[DFT (r2SCAN)] InAlN2 in R-3m, at 6 GPa: change in volume = -2.501 %
[DFT (PBEsol)] Y4O in Pm-3m, lattice parameters set to La4O values: Drude plasma energy (mean over directions) = 3.417 eV, resistivity times mean free path, ρλ (mean over directions) = 12.05 10⁻¹⁶ Ω m²